First-principles data

With MACE-MPA-0 (machine-learned potential), we obtain for NbMnN (I-4m2) a bulk modulus of 120 GPa.
With SevenNet-0 (machine-learned potential), we obtain for fcc Au a bulk modulus of 135 GPa. As measured, Au (Fm-3m) has a bulk modulus of 173.2 GPa (fcc, 293 K).
With SevenNet-l3i5 (machine-learned potential), we obtain for VWO5 (Pmn2_1) a bulk modulus of 133 GPa.
With PET-OMat-S (machine-learned potential), we obtain for In7GaAsSb7 (R3m) a bulk modulus of 39 GPa.
With GFN1-xTB (tight binding), we obtain for CSi2 (P-3m1) (remark: doubtful: it relaxed to a cell whose proportions differ from the given one's by over 8%) a bulk modulus of 135 GPa.
With MACE-MPA-0 (machine-learned potential), we obtain for NiSi2 (Fm-3m) a bulk modulus of 164 GPa.
Calculations on BaSrSn (Imm2) with MACE-MPA-0 (machine-learned potential) yield a bulk modulus of 22 GPa.
Calculations on GeSi7 (P-4m2) with SevenNet-0 (machine-learned potential) yield a bulk modulus of 88 GPa.
With MACE-MPA-0+D3(BJ) (machine-learned potential), we obtain for BaSrZr2O6 (Fm-3m) a bulk modulus of 159 GPa.
Calculations on Be12Pt (I4/mmm) with PET-OMat-S (machine-learned potential) yield a bulk modulus of 132 GPa.
Calculations on Cd2SbCl (R3m) with PBE+D3(BJ) yield a bulk modulus of 26 GPa.
Calculations on Ga2NAs (P-4m2) with PET-OMAD-S (machine-learned potential) yield a bulk modulus of 104 GPa.